Pd4Au4Cd (space group I4/mmm), (110) surface | r²SCAN | specific surface energy 1.26 J m-2
La2Cu6P5 (space group I4/mmm), (105) surface | r²SCAN | specific surface energy 0.85 J m-2